{"formula": "reaction Ti(N(CH3)2)4* → Ti(N(CH3)2)3* + N(CH3)2* on Si-terminated C54-TiSi2(111) precovered with 7.7 CH3 per nm²", "case": "A = 1.82 nm²", "xc": "harmonic transition-state theory on RPBE//rev-vdW-DF2", "remark": "the barrier may be too high, as the path starts above the reactants' lowest state; the surface itself rearranges; the layer rearranges into a higher form than its reference, and a lower one may exist; may be too fast, as any rise to the separated fragments isn't counted", "log10 of the reaction probability per collision from the gas (300 °C, if the layer doesn't block it)": -45.8}
{"formula": "Hf0.5Zr0.5O2 (orthorhombic, Pca21, polar) with 1.56% of the anions replaced by S", "case": "at zero stress, single quasirandom Hf16Zr16O63S supercell without domain walls, tensor axes: 1 long axis, 3 along P (P = 0 in fluorite)", "xc": "r²SCAN", "remark": "not checked against measurements", "elastic constant C44 [GPa]": 88, "elastic constant C55 [GPa]": 87, "elastic constant C66 [GPa]": 125}
{"formula": "bare α-Al2O3(1-102)", "case": "surface O atom (bonded to H and 3 Al; donating an H bond to O; 0.1 Å above the adsorbate-free surface's top heavy atom) beside reacted acetic acid (split into C2H3O2 (on Al) and H (on O)), coverage 0.82 per nm²", "xc": "r2SCAN on r2SCAN+rVV10 geometries", "remark": "other products may be lower", "Bader charge of O (ground state) [e]": -1.52, "Bader charge of O (with the core hole, counting its charge) [e]": -0.92}
{"formula": "amorphous InGaZnO4 with a low mass density of 4.75 g cm⁻³", "case": "O atom (of a hydroxyl; neighbours Zn at 2.12 Å (which has 4 O), Zn at 2.13 Å (4 O), In at 2.21 Å (6 O); H at 0.996 Å; 1.0 Å from the defect) at interstitial H (charge +1; as a hydroxyl; nearest metals Zn at 2.5 Å, In at 2.6 Å, Zn at 2.6 Å, In at 2.8 Å and In at 3.0 Å)", "xc": "LAK with a full core hole on r2SCAN geometries", "remark": "such values missed their lab check; a learned potential made the glass", "shift of the onset of the O K-edge absorption (relative to the same atom without the defect) [eV]": 1.87, "shift of the centroid of the O K-edge absorption (relative to the same atom without the defect) [eV]": 1.19}
{"formula": "InGaZnO4 (R3m) with Sb on 25% of the Ga sites (3.1×10²¹ cm⁻³)", "case": "crystal with Ga and Zn in separate layers, periodic array of neutral dopants, at the undoped r2SCAN lattice, a competing form, site symmetry 3m", "xc": "r²SCAN", "remark": "not checked against measurements", "energy relative to the preferred form with site symmetry m [eV]": 0.80, "mean nearest-neighbor distance of Sb [Å]": 2.122, "shortest nearest-neighbor distance of Sb [Å]": 2.055, "longest nearest-neighbor distance of Sb [Å]": 2.333, "displacement of Sb from the lattice site [Å]": 0.11}
{"formula": "molybdenum", "sg": "Im-3m", "case": "Zn solute atom at the (110) surface, surface: vicinal (5 4 -1), unreconstructed, step direction: [1-11], terrace width: 11.5 Å, line density: 1 Zn per 8.1 Å of step, site: step edge, substituting Mo", "xc": "PBEsol", "height above the unrelaxed step edge [Å]": -0.07, "offset from the unrelaxed step edge towards the lower terrace [Å]": -0.07, "shortest Zn-Mo distance [Å]": 2.66}
{"formula": "carbon", "sg": "Fd-3m", "case": "Li_i center, charge 0, 1 unpaired e⁻, defect conc. 1E20/cm³, temp. 300 K, BTE-RTA", "xc": "HSE06 (partly with r2SCAN force constants) + T-matrix and Boltzmann transport", "remark": "the same calculation in r2SCAN missed its lab check; leaves out scattering by the defect's spin or reorientation; from a small supercell, whose images affect the defect strongly", "phonon frequency (below which 50% of the heat is carried) [THz]": 7.0, "phonon mean free path (below which 50% of the heat is carried) [nm]": 1600}
{"formula": "Pca2_1 ZrO2 (101) slab in vacuum (8 cation layers)", "case": "polar direction [001], N substituting for lattice O (positive face) and adsorbed H⁺ (negative face), each at 1 per 37 Å² cell", "xc": "PBEsol on r2SCAN+rVV10 geometries", "remark": "not checked against measurements; the bare film is only metastable", "energy change from the bare film (per pair of charges put on the faces, taking up NH3 and giving off H2O, negative if favorable) [eV]": -0.088}
{"formula": "cyclo-C(CH2CH3)CH2CH2CHCH adsorbed on Ir(100)", "xc": "RPBE//rev-vdW-DF2", "remark": "the same calculation in rev-vdW-DF2 missed its lab check", "formation energy (against CH4(g) and H2(g)) [eV]": 6.88}
{"formula": "NbN", "sg": "P-6m2", "case": "Cl migration by the interstitial mechanism, at rest Cl takes a site of N and pushes that atom out, in the fastest direction, along [001], under 1 bar of Cl2, as if the solution stayed dilute and no compound formed", "xc": "RPBE + harmonic transition-state theory on rescaled r2SCAN geometries and vibrations", "remark": "not checked against measurements; the small cell strains the interstitial, raising its energy; the small cell strains the saddle, raising its energy; a lower path may have been missed; reaching this path from the most stable site may cost more", "log10 of the permeability in atoms/(m s) (100 °C)": -136.3, "log10 of the permeability in atoms/(m s) (400 °C)": -67.7, "log10 of the permeability in atoms/(m s) (800 °C)": -35.8}
{"formula": "O transfer to the surface (MoO2Br2* → MoOBr2* + O*) on the Si-terminated (112) slab of tetragonal MoSi2 with a preadsorbed Mo layer of 19.4 atoms nm⁻²", "case": "A = 1.24 nm²", "xc": "r2SCAN+rVV10//rev-vdW-DF2", "remark": "the same calculation in rev-vdW-DF2 missed its lab check on clean surfaces' barriers; the barrier may be far too high, as the path may not begin at the reactant's lowest pose; the clean surface's value is doubtful", "energy of the transition state less that on the clean surface, both relative to the gas [eV]": -3.85}
{"formula": "initially bare cubic TaN(100), then modified (N replaced by O: 5.2 per nm²)", "case": "recoil ejection of O from the surface, O knocked outward at 0° to the surface normal, no atom higher, 2 O-Ta bonds to the substrate, 0.77 nm² supercell at 0 K", "xc": "r²SCAN", "remark": "not checked against measurements; r2SCAN probably overstates the slab's magnetism", "frozen-atom removal energy (to take neutral O far away with every atom frozen) [eV]": 8.25}
{"formula": "Pca2₁ Hf0.5Zr0.5O2 with 3.12% Ba on cation sites, compensated by vacancies on 1.56% of O sites", "case": "(111)-oriented film at +1% biaxial strain, single Zr16Hf15BaO63 special quasirandom structure, lowest unconstrained polarization-switching path found for 32 formula units", "xc": "r2SCAN+rVV10", "remark": "not checked against measurements; the saddle is unconfirmed", "switching barrier [meV per formula unit]": 40.9}
{"formula": "amorphous GeSe", "case": "reaction Ge-Ge + HF → Ge-F + H-Ge of one molecule with one Ge-Ge bond, at one 2.53 Å bond picked as typical, with the attacked Ge bonded to 2 Se and 2 Ge, and the leaving Ge to 2 Se and 2 Ge at angles of 95°, 108° and 139° to the bond, at the transition state", "xc": "r2SCAN+rVV10", "remark": "a learned potential made the glass", "Bader charge of the attacked Ge [e]": 0.84, "Bader charge of the leaving Ge [e]": 0.60, "Bader charge of the molecule's F [e]": -0.73, "Bader charge of the transferred H [e]": 0.05}
{"formula": "Ge–O bond cleavage in Ge(OH)3-OSiH3 (a cluster model of SiGe oxide) by HF in aqueous solution", "case": "2 additional explicit water molecules, 1 M etchant, associative mechanism", "xc": "B3LYP-D4/C-PCM", "remark": "this method missed its lab check", "Gibbs energy rise at 25 °C (between the two points that set ωB97M-V's barrier) [kJ/mol]": 39.5}
{"formula": "the gas-phase addition Mo((CH3)3CN)2Cl2 + H2O → Mo((CH3)3CNH)((CH3)3CN)(OH)Cl2", "xc": "transition-state theory with Eckart tunneling on PBE0-D3(BJ)//ωB97X-D3(BJ)", "remark": "not checked against measurements; may be far slower at low pressure", "log10 of the rate constant in cm³ molecule⁻¹ s⁻¹ (100 °C, high-pressure limit)": -20.2, "log10 of the rate constant in cm³ molecule⁻¹ s⁻¹ (200 °C, high-pressure limit)": -19.0, "log10 of the rate constant in cm³ molecule⁻¹ s⁻¹ (300 °C, high-pressure limit)": -18.2, "log10 of the rate constant in cm³ molecule⁻¹ s⁻¹ (400 °C, high-pressure limit)": -17.5}
{"formula": "InGaZnO4 (R3m) with W on 4% of the Ga sites (4.9×10²⁰ cm⁻³)", "case": "crystal with Ga and Zn in separate layers, periodic array of neutral dopants, at the undoped r2SCAN lattice, site symmetry 3m, no spin-orbit coupling", "xc": "TASK on r2SCAN geometries", "remark": "not checked against measurements; another form is close in energy, and other methods may prefer it", "theoretical mean energy of the majority-spin W d level in the gap (above the valence band edge) [eV]": 2.30, "theoretical bottom of the majority-spin W d level in the gap (above the valence band edge) [eV]": 2.30, "theoretical top of the majority-spin W d level in the gap (above the valence band edge) [eV]": 2.31, "filling of the majority-spin W d level in the gap [%]": 100, "share on W of the majority-spin W d level in the gap [%]": 71}
{"formula": "amorphous La2Hf2O7 network", "case": "reaction Hf-O + HF → Hf-F + H-O of one molecule with one Hf-O bond, at one 2.3 Å bond picked as typical, with the attacked Hf bonded to 7 O, and the leaving O to 3 Hf and 2 La at angles of 80°, 93°, 99° and 159° to the bond", "xc": "r2SCAN on r2SCAN+rVV10 geometries", "remark": "the same calculation in r2SCAN+rVV10 missed its lab check on reaction energies; a learned potential made the glass; other bonds change too; the search is unsure in glasses with a metal; the molecule falls apart with no barrier; the attacked bond doesn't fully break", "reaction energy (from the free gas and the empty glass, negative if favourable) [eV]": -0.01}
{"formula": "hafnium dioxide", "sg": "Pca2_1", "case": "Sr_Hf–Ta_Hf pair, charge -2, spin 1/2, about C1 symmetry, nucleus: Hf with 7 O at 2.03 to 2.25 Å, 3.37 Å from the atom with the most spin", "xc": "HSE06", "remark": "the electron may be partly the host's own", "net spin on the atom (in its Voronoi cell) [electrons]": 0.007, "net d spin on the atom (in its PAW sphere) [electrons]": 0.006}
{"formula": "diamond-cubic Ge", "sg": "Fd-3m", "case": "As on Ge's site next to P on Ge's site, net spin 1 μB at charge +1 and 0 μB at charge 0, in a metastable form at charge 0", "xc": "r²SCAN", "remark": "the pair isn't bound at some charges; from an extrapolated curve; such barriers missed their lab check, and real ones can be far lower", "classical capture barrier from the configuration-coordinate curves (electron capture at charge +1) [eV]": 0.08, "Marcus capture barrier (electron capture at charge +1) [eV]": 0.03, "classical capture barrier from the configuration-coordinate curves (hole capture at charge 0) [eV]": 0.03, "Marcus capture barrier (hole capture at charge 0) [eV]": 0.06}
{"formula": "α-cristobalite SiO2(101) with 4.9 single silanols per nm²", "case": "band of the C-C stretch of CH bonded to two C and Ru (the lower in wavenumber of 2 such; one mode per cell) at the reacting site before the step O-Ru(C5H5)(CO)2* + H2O → O-Ru(OH)(CO)2* + CpH (earlier: RuCpEt(CO)2 binds at O-H and loses Et as C2H6), 1.6 nm² cell", "xc": "r2SCAN+rVV10", "mean length of the stretching bonds [Å]": 1.426, "Cartesian force constant between the bond's two atoms (along the bond) [eV/Å²]": 28.0}
{"formula": "wurtzite GaN", "sg": "P63mc", "case": "Bi on Ga's site, charge +2, no free-carrier scattering, 1e20 defects/cm³", "xc": "PBEsol (partly with r2SCAN force constants) + T-matrix and Boltzmann transport", "remark": "the same calculation in r2SCAN missed its lab check on dopants that give free carriers; the defect's scattering is probably a little low; from a small supercell, whose images affect the defect strongly", "mean phonon-defect scattering rate from the force-constant change alone (1 THz) [ns⁻¹]": 0.026, "mean phonon-defect scattering rate from the force-constant change alone (1.5 THz) [ns⁻¹]": 0.16, "mean phonon-defect scattering rate from the force-constant change alone (2 THz) [ns⁻¹]": 0.57, "mean phonon-defect scattering rate from the force-constant change alone (3 THz) [ns⁻¹]": 4.3, "mean phonon-defect scattering rate from the force-constant change alone (4 THz) [ns⁻¹]": 46, "mean phonon-defect scattering rate from the force-constant change alone (6 THz) [ns⁻¹]": 31}
{"formula": "amorphous gallium-zinc oxide (1:1 Ga:Zn)", "case": "Ga atom (bonded to 4 O at 1.81 to 1.92 Å) (the 4th highest in coupling of 6 such), quenched, defect-free, sample ID 3", "xc": "r2SCAN with semicore states", "remark": "such values missed their lab check; a learned potential made the glass", "quadrupole coupling C_Q of ⁷¹Ga [MHz]": -18.1}
{"formula": "O vacancy near where SiO2 meets the (1-100) face of 4H-SiC", "case": "interface 1, depth 4.4 Å into a-SiO2, 2 silicon neighbors", "xc": "HISS", "remark": "one site in one model; a metastable level in HSE06; the same calculation in HSE06 missed its lab check", "transition level above valence band of 4H-SiC (+2/+1) [eV]": 1.53, "transition level above valence band of 4H-SiC (+1/0) [eV]": 0.41}
{"formula": "copper", "sg": "Fm-3m", "case": "(111) cleavage through a layer of substitutional Bi on Cu sites, Bi coverage 6.03 atoms nm⁻² or 1 per 3 primitive 1×1 cells, no net cell charge, cleavage through a 2.06 Å interlayer gap", "xc": "r²SCAN", "remark": "not checked against measurements; the guests by themselves already part the crystal", "relaxed work of separation (both faces together) [J/m²]": 1.005}
{"formula": "dissociation step [Sc(C6H4O2)(H2O)4]⁺ = [Sc(C6H4O2)(OH)(H2O)3] + H⁺ (aqueous)", "case": "ligand, in any protonation state: catecholate", "xc": "ωB97M-V/C-PCM//B3LYP-D4 with no outer waters and a literature proton hydration energy", "remark": "the same calculation in ωB97M-V/SMD missed its lab check", "pKa at 25 °C": 2.6}
{"formula": "cubic yttrium(III) oxide", "sg": "Ia-3", "case": "Sc_Y center, at the Y site with 6 O neighbors (average distance 2.28 Å), spin moment 1 μB in the +1 charge state and 0 μB in the 0 charge state", "xc": "HISS", "remark": "such values missed their lab check", "vertical emission energy if radiative (electron capture at charge +1) [eV]": 4.14}
{"formula": "single Ni adatom on 3% biaxially tensile-strained Au(111)", "xc": "transition-state theory on PBEsol with r2SCAN+rVV10's prefactor", "remark": "not checked against measurements; functionals disagree on its spin; only a scale, as the barrier is under 3 kT", "rate per path of hopping in the easiest direction (400 °C) [s⁻¹]": 2e+11}
{"formula": "amorphous gallium-zinc oxide (2:1 Ga:Zn)", "case": "O atom (bonded to 2 Ga and 1 Zn at 1.83 to 1.90 Å), quenched, defect-free, sample ID 4", "xc": "r2SCAN with semicore states", "remark": "such values missed their lab check; a learned potential made the glass", "quadrupole coupling C_Q of ¹⁷O [MHz]": 4.88}
{"formula": "HfZrO4", "sg": "Pc", "case": "Al on Hf's site next to F on O's site, polar orthorhombic phase, Hf and Zr in alternate (001) planes, charge +1, spin 1/2, on the O site with 2 Hf and 1 Zr at a mean 2.11 Å, about C1 symmetry, nucleus: O with 1 Al at 1.96 Å, 1 Zr at 2.43 Å and 1 Hf at 2.46 Å, with the most spin", "xc": "HSE06", "remark": "a lower, rearranged state exists", "net p spin on the atom (in its PAW sphere) [electrons]": 0.705}
{"formula": "gaseous PH2(NiPr2)", "case": "name: (diisopropylamino)phosphine", "xc": "binary-encounter-Bethe (BEB) theory on G0W0 levels//ωB97X-D3(BJ)", "remark": "not checked against measurements", "total electron-impact ionization cross section at 70 eV [Å²]": 24.6, "total electron-impact ionization cross section at 100 eV [Å²]": 23.7, "total electron-impact ionization cross section at 200 eV [Å²]": 18.4, "total electron-impact ionization cross section at 500 eV [Å²]": 10.7, "total electron-impact ionization cross section at 1000 eV [Å²]": 6.41}
{"formula": "hexagonal lanthanum(III) oxide", "case": "Ge_La–N_O pair, charge +3, spin 1/2, on the O site with 4 La at a mean 2.39 Å, about C1 symmetry, nucleus: N with 1 O at 1.35 Å, 1 Ge at 1.91 Å and 2 La at 2.71 to 2.86 Å, part of the defect and with the most spin", "xc": "r2SCAN on HSE06 geometries", "remark": "the sign means little, as η is near 1", "quadrupole coupling eQVzz/h of ¹⁴N [MHz]": 4.08}